Computed values

PET-OMAD-S (machine-learned potential) gives orthorhombic TiZnAl (Immm, orthorhombic) a shear modulus (Hill average) of 73.26 GPa, a Young's modulus (Hill average) of 179.5 GPa, a Poisson's ratio (Hill average) of 0.225, a longitudinal speed of sound in a polycrystal of 6.346 km/s, a transverse speed of sound in a polycrystal of 3.781 km/s and an elastic Debye temperature of 503.6 K.
r²SCAN predicts that monoclinic La2Fe2Al2C (C2/m, monoclinic) ((001) plane strained biaxially by +1.6%) has a volume of 19.5 Å³/atom.
r²SCAN gives rhombohedral Hf3Bi2 (R-3m, rhombohedral) a density of 12.64 g/cm³, a mean distance to the nearest neighbour of 3.051 Å, a lattice constant a of 6.293 Å, a lattice constant c of 21.91 Å and a mean distance from the Hf site to its 11 nearest neighbours of 3.119 Å.
PET-OMAD-S (machine-learned potential) gives trigonal TiWVC3 (P3m1, trigonal) ((10-10)-plane biaxial strain: +1%, cell clamped out of plane) (remark: without LO-TO splitting) a top optical phonon of 677 cm-1.
PBEsol predicts that RbIF2 (C2/m) has a highest zone-centre vibration of the computed cell of 442.2 cm⁻¹.
PBEsol gives tetragonal Mg2AuGaSe4 (I-42m, tetragonal) (pressure: 8 GPa) a calculated band gap of 1.24 eV.
PBEsol predicts that Ba4SSe3 (P4/mmm) has a lowest optical phonon at the zone centre (negative if imaginary) of 37.30 cm⁻¹, a mean electronic relative permittivity of 5.380, a mean linear thermal expansion coefficient at 300 K of 13.94 10⁻⁶/K, a thermal expansion coefficient across the c axis at 300 K of 14.56 10⁻⁶/K, a thermal expansion coefficient along the c axis at 300 K of 12.70 10⁻⁶/K and a mean Grüneisen parameter at 300 K of 1.475.
r²SCAN predicts that tetragonal Ga2S2Te (I41md, tetragonal) (+3% strain applied along the [100] axis) has a static permittivity of 8.4.
PET-OMat-S (machine-learned potential) gives tetragonal CaZnGa6 (P4/mmm, tetragonal) a volume of 19.6 Å³/atom.
PBEsol gives TiCo4Ga (F-43m) (on the lattice of LuCo4Ga) (remark: doubtful; without LO-TO splitting) a top optical phonon of 345 cm-1.
PBEsol gives rhombohedral Mg2IrCu3 (R-3m, rhombohedral) an elastic constant C33 of 238.9 GPa, an elastic constant C44 of 45.88 GPa, a Drude plasma energy (mean over directions) of 4.602 eV, a Drude plasma energy (in the basal plane) of 4.760 eV, a Drude plasma energy (along c) of 4.269 eV and a resistivity times mean free path, ρλ (mean over directions) of 12.19 10⁻¹⁶ Ω m².
HSE06 predicts that hexagonal Hf4ZnSnO2 (P-6m2, hexagonal) (remark: doubtful: it includes the strain energy of another functional's geometry) has an energy of formation of -1.14 eV/atom.
LDA predicts that tetragonal Mg2AgAlS4 (I-42m, tetragonal) has a mean electron mass of 0.23 m_e.
optB88-vdW gives trigonal SrMgAu2Ga2 (P-3m1, trigonal) a density of states within about 0.2 eV of the Fermi level of 0.376 states/eV per atom.
HSE06 gives rhombohedral La2Al2S (R-3m, rhombohedral) an elastic constant C33 of 89.41 GPa, an elastic constant C44 of 55.25 GPa, a Poisson's ratio (Hill average) of 0.213, a longitudinal speed of sound in a polycrystal of 5.332 km/s, a transverse speed of sound in a polycrystal of 3.220 km/s and an elastic Debye temperature of 360.4 K.
PET-OMAD-S (machine-learned potential) gives orthorhombic InAl2P2N (Imm2, orthorhombic) a bulk modulus of 96 GPa.